1. BeGeNa2O4 in No. 82: PBEsol modulus of rigidity (Hill average) 43.73 GPa, E_VRH 112.1 GPa, elastic tensor component C11 181.6 GPa, elastic tensor component C12 47.47 GPa, elastic tensor component C13 69.04 GPa
2. S2Te4V3 in No. 156, on the lattice of Nb3S2Te4: LDA net magnetic moment μ 0.2 μB/atom